Formula; System; Theory; Hirshfeld charge on the central Si atom [e]; Least positive Hirshfeld charge on one Cl atom [e]; Most positive Hirshfeld charge on one Cl atom [e]; Hirshfeld charge on the bis(trimethylsilyl)amido ligand [e]
gaseous SiCl3(hmds); name: (bis(trimethylsilyl)amino)trichlorosilane; ωB97X-D3(BJ); 0.39; -0.10; -0.08; -0.11